formula  system  theory  remark  initial-state O 1s binding-energy shift (relative to its element's mean in the defect-free film) [eV]  initial-state O 1s binding-energy shift (relative to the same atom without the defect) [eV]
amorphous indium gallium zinc oxide with an atomic ratio of In:Ga:Zn = 3:1:1  O atom (bonded to 3 In; to 4 In without the defect; 2.44 Å from the defect) at an O vacancy with one H 2.8 Å away (charge -1; as H on metal; the missing O was bonded to 3 In and 1 Ga; the metals nearest to the vacant site are Ga at 1.4 Å, In at 2.0 Å, In at 2.5 Å, In at 3.6 Å and Ga at 3.9 Å)  r2SCAN  not checked against measurements; a learned potential made the glass; metals trap two of the electrons, and in HSE06 such forms are almost never as stable as charge +1; without the cell's charged background, about 0.2 eV higher per unit of positive charge; with the core hole its sign may differ  -0.67  -0.37
amorphous indium gallium zinc oxide with an atomic ratio of In:Ga:Zn = 4:1:1  O atom (bonded to 2 In and 1 Ga; 2.68 Å from the defect) at interstitial H (charge -1; as H on metal; nearest metals Ga at 1.6 Å, Zn at 1.8 Å, In at 2.5 Å, Zn at 2.7 Å and Ga at 3.1 Å)  r2SCAN  not checked against measurements; a learned potential made the glass; usually not the lowest form at this charge; includes a lasting rearrangement of the glass; without the cell's charged background, about 0.2 eV higher per unit of positive charge; with the core hole its sign may differ  -0.02  0.25
a-In-Ga-O (cation ratio In:Ga = 1:5)  O atom (bonded to 3 Ga; to 4 Ga without the defect; 2.92 Å from the defect) at an O vacancy (charge 0; the missing O was bonded to 3 Ga; nearest metals Ga at 1.4 Å, Ga at 1.7 Å, Ga at 2.1 Å, Ga at 3.1 Å and Ga at 3.6 Å)  r2SCAN  not checked against measurements; a learned potential made the glass; with the core hole its sign may differ  0.29  0.21
amorphous indium gallium zinc oxide with an atomic ratio of In:Ga:Zn = 2:1:3  O atom (bonded to 1 In and 3 Zn; 3.05 Å from the defect) at an O vacancy (charge 0; the missing O was bonded to 3 In and 1 Zn; nearest metals In at 2.2 Å, In at 2.3 Å, Zn at 2.4 Å, Zn at 3.2 Å and Zn at 3.2 Å)  r2SCAN  not checked against measurements; a learned potential made the glass; it may ionize in a larger cell; includes a lasting rearrangement of the glass; with the core hole its sign may differ  0.36  0.21
a-InGaZnO4 (cooling rate 270 K/ps)  O atom (bonded to 2 Ga and 1 Zn; 3.62 Å from the defect) at an O vacancy with one H 3.5 Å away (charge -1; as H on metal; the missing O was bonded to 1 In and 3 Zn; the metals nearest to the vacant site are In at 1.6 Å, In at 1.8 Å, Zn at 2.0 Å, Zn at 3.6 Å and In at 3.9 Å)  r2SCAN  not checked against measurements; a learned potential made the glass; metals trap two of the electrons, and in HSE06 such forms are almost never as stable as charge +1; includes a lasting rearrangement of the glass; without the cell's charged background, about 0.2 eV higher per unit of positive charge; with the core hole its sign may differ  0.33  0.26
amorphous Ga-Zn oxide (Ga:Zn = 2:1)  O atom (bonded to 2 Ga and 1 Zn; 2.81 Å from the defect) at interstitial H (charge -1; as H on metal; nearest metals Ga at 1.7 Å, Ga at 1.8 Å, Zn at 2.7 Å, Zn at 3.0 Å and Ga at 3.1 Å)  r2SCAN  not checked against measurements; a learned potential made the glass; usually not the lowest form at this charge; without the cell's charged background, about 0.2 eV higher per unit of positive charge; with the core hole its sign may differ  -0.42  -0.34
a-In-Zn-O (cation ratio In:Zn = 1:5)  O atom (of a hydroxyl; neighbours Zn at 1.99 Å (which has 5 O), Zn at 2.03 Å (4 O), In at 2.57 Å (4 O); H at 0.994 Å; 0.99 Å from the defect) at interstitial H (charge -1; as a hydroxyl; nearest metals Zn at 2.4 Å, Zn at 2.4 Å, Zn at 2.7 Å, Zn at 2.7 Å and Zn at 3.0 Å)  r2SCAN  not checked against measurements; a learned potential made the glass; it may ionize in a larger cell; metals trap two of the electrons, and in HSE06 such forms are almost never as stable as charge +1; includes a lasting rearrangement of the glass; without the cell's charged background, about 0.2 eV higher per unit of positive charge; with the core hole its sign may differ  0.20  0.15
amorphous Ga-Zn oxide (Ga:Zn = 1:2)  O atom (bonded to 1 Ga and 3 Zn; 3.28 Å from the defect) at interstitial H (charge +1; as a hydroxyl; nearest metals Ga at 2.3 Å, Zn at 2.4 Å, Ga at 2.4 Å, Ga at 2.6 Å and Zn at 2.7 Å)  r2SCAN  not checked against measurements; a learned potential made the glass; without the cell's charged background, about 0.2 eV higher per unit of positive charge; with the core hole its sign may differ  0.37  0.39
a-In-Zn-O (cation ratio In:Zn = 2:1)  O atom (bonded to 4 In; 3.20 Å from the defect) at an O vacancy holding one H (charge +1; as H on metal; the missing O was bonded to 2 In and 1 Zn; nearest metals Zn at 1.8 Å, In at 2.1 Å, In at 2.6 Å, In at 3.7 Å and Zn at 3.8 Å)  r2SCAN  not checked against measurements; a learned potential made the glass; includes a lasting rearrangement of the glass; without the cell's charged background, about 0.2 eV higher per unit of positive charge; with the core hole its sign may differ  0.23  -0.11
a-Ga-Zn-O (cation ratio Ga:Zn = 1:1)  O atom (bonded to 2 Ga and 2 Zn; 3.34 Å from the defect) at an O vacancy (charge 0; the missing O was bonded to 2 Ga and 1 Zn; nearest metals Zn at 1.5 Å, Ga at 1.6 Å, Ga at 2.5 Å, Zn at 3.0 Å and Ga at 3.3 Å)  r2SCAN  not checked against measurements; a learned potential made the glass; with the core hole its sign may differ  0.43  -0.48
amorphous Ga2O3  O atom (neighbours Ga at 1.87 Å (which has 4 O), Ga at 1.87 Å (4 O), Ga at 2.10 Å (4 O); 2.22 Å from the defect) at an O vacancy holding one H (charge -1; as H on metal; the missing O was bonded to 3 Ga; nearest metals Ga at 2.0 Å, Ga at 2.0 Å, Ga at 2.6 Å, Ga at 2.7 Å and Ga at 3.0 Å)  r2SCAN  not checked against measurements; a learned potential made the glass; metals trap two of the electrons; without the cell's charged background, about 0.2 eV higher per unit of positive charge; with the core hole its sign may differ  -0.36  -0.81
a-In2O3  O atom (bonded to 3 In; 2.86 Å from the defect) at interstitial H (charge -1; as a hydroxyl; nearest metals In at 2.6 Å, In at 2.7 Å, In at 2.8 Å, In at 2.8 Å and In at 2.9 Å)  r2SCAN  not checked against measurements; a learned potential made the glass; metals trap two of the electrons, and in HSE06 such forms are almost never as stable as charge +1; includes a lasting rearrangement of the glass; without the cell's charged background, about 0.2 eV higher per unit of positive charge; with the core hole its sign may differ  -0.37  -0.02
amorphous In-Ga-Zn oxide (In:Ga:Zn = 3:2:1)  O atom (bonded to 2 In, 1 Ga and 1 Zn; 3.79 Å from the defect) at an O vacancy with one H 2.0 Å away (charge -1; as H on metal; the missing O was bonded to 3 In and 1 Ga; the metals nearest to the vacant site are Ga at 1.8 Å, In at 1.8 Å, In at 2.2 Å, In at 2.4 Å and Ga at 3.8 Å)  r2SCAN  not checked against measurements; a learned potential made the glass; it may ionize in a larger cell; metals trap two of the electrons, and in HSE06 such forms are almost never as stable as charge +1; without the cell's charged background, about 0.2 eV higher per unit of positive charge; with the core hole its sign may differ  0.17  -0.22